crystal, symmetry, case, theory, remark, result
dissociative ionization of gaseous MoO₂FCl into MoOFCl + O⁺ + 2 e⁻ by electron impact, -, -, ωB97M-V//ωB97X-D3(BJ), not checked against measurements, thermochemical threshold at 0 K 19.67 eV
gas-phase reaction PH2(NiPr2) → PH2(NHiPr) + propene, -, -, ωB97M-V//PBE0-D3(BJ), not checked against measurements, "enthalpy of activation at 298 K (one step) 282.4 kJ/mol; GTS − G_reactants at 298 K and 1 bar, single step 282 kJ/mol; GTS − G_reactants at 500 K and 1 bar, single step 281 kJ/mol; GTS − G_reactants at 700 K and 1 bar, single step 280 kJ/mol"
bare ruthenium(0001), -, "(ethylcyclopentadienyl)(pyrrolyl)ruthenium adsorbed on a full inhibitor layer of butanethiol (bound by BuSH → C4H9S* + ½ H2; 5.7 per nm²), less one molecule per cell,, A = 1.57 nm² per cell", rev-vdW-DF2//r2SCAN+rVV10, not checked against measurements, molecular ΔE_ads (negative for binding) -0.57 eV
hydroxylated m-HfO₂(1̄11) with 2.3 terminal and 2.3 bridging OH groups per nm², -, "band of the torsion of OH bonded to Hf (one mode per cell) at the reacting site before the step (O)2HfCl2* + H2O → (O)2HfCl(OH)* + HCl (earlier: HfCl4 binds at O-H and loses Cl as HCl, then the grafted group loses Cl as HCl to another O-H), in-plane cell area of 1.3 nm²", r2SCAN+rVV10, not checked against measurements, infrared intensity per cell for polarization perpendicular to the surface 17 km/mol
single Rh adatom on free-standing monolayer h-BN with a six-atom ring vacancy, -, as adsorbed, r2SCAN+rVV10, -, atoms-in-molecules (AIM) charge on Rh 0.18 e; Rh magnetic moment (Hirshfeld) 1.03 μ_B; total spin moment M_tot 1 μ_B; nearest-neighbor Rh–B distance 1.95 angstrom
Ga₂O₃, No. 12, "β-Ga2O3 structure, b < c < a, β = 104°, (100)[001̄] shear, other stress components relaxed", r2SCAN, -, true shear stress at a shear strain of 1.4% 1.13 GPa; true shear stress at a shear strain of 3.5% 2.95 GPa; true shear stress at a shear strain of 7% 5.80 GPa; true shear stress at a shear strain of 10.5% 8.65 GPa; true shear stress at a shear strain of 14% 11.5 GPa; true shear stress at a shear strain of 17.5% 13.8 GPa
Cl-covered Ge(111), -, "reaction SiH3(g) + Cl* → SiH3Cl(g) (abstraction by a radical) at a surface Ge atom, 1.25 nm² cell", transition-state theory on rev-vdW-DF2//r2SCAN+rVV10, r2SCAN+rVV10 missed its lab check on barriers, "log10 of the number of barrier crossings per second per free site from the gas at 1 Torr, 300 °C 4.9; log10 of the number of barrier crossings per second per free site from the gas at 1 Torr, 400 °C 4.8; log10 of the number of barrier crossings per second per free site from the gas at 1 Torr, 500 °C 4.8"
MgF₂(s), P42/mnm, etch reaction MgF2(s) + CH4(g) → MgF(CH3)(g) + HF(g), ωB97M-V//r2SCAN+rVV10, only r2SCAN+rVV10 has a lab check's verdict, "overall reaction energy, normalised to the number of atoms removed 6.14 eV"
Hf-substituted perovskite SrTiO₃ (1 Hf on Ti sites per 4 formula units), -, "(001) thin film with in-plane lattice fixed to that of SrRuO₃, P1 symmetry, pseudocubic notation with a ≤ b", PBEsol, "not checked against measurements; functionals give different space groups; for one orientation of the dopants; the cell is polar, so this may be a frozen ferroelectric's response; omits the quantum motion that keeps real SrTiO3 non-polar; includes local shifts around the defects", ionic polarization calculated from formal charges 10.4 μC/cm2
amorphous InGaZnO₄, -, "Ga atom (neighbours O at 1.82, 1.85, 1.86 and 1.88 Å; nearest metal Ga at 2.85 Å; 4.36 Å from the defect) at an O vacancy (charge +1; the missing O was bonded to 1 In, 1 Ga and 1 Zn; nearest metals Ga at 1.8 Å, In at 2.1 Å, Zn at 2.7 Å, Zn at 3.0 Å and Ga at 3.4 Å)", LAK on r2SCAN geometries, a learned potential made the glass; this form is never the stable one in HSE06, integrated s spin density within the atom's PAW sphere 0.004 electrons; p-orbital spin population in the atom's PAW sphere 0.004 electrons; d-orbital spin population in the atom's PAW sphere 0.002 electrons
amorphous In-Zn oxide (In:Zn = 1:3), -, "Zn atom (bonded to 4 O; 3.98 Å from the defect) at interstitial H (charge -1; as H on metal; nearest metals Zn at 1.7 Å, Zn at 1.8 Å, Zn at 2.5 Å, Zn at 2.6 Å and Zn at 3.0 Å)", HSE06 on r2SCAN geometries, such values missed their lab check; a learned potential made the glass; usually not the lowest form at this charge; includes a lasting rearrangement of the glass, QCC C_Q for Zn-67 -27.4 MHz
the gas-phase oxidative addition Rh(C2H4)Cp + H2O → RhH(C2H4)Cp(OH), -, -, ωB97X-D3(BJ), -, entropy change of the reaction at 298 K and 1 bar -150.3 J/(mol K); ΔZPE of reaction 7.2 kJ/mol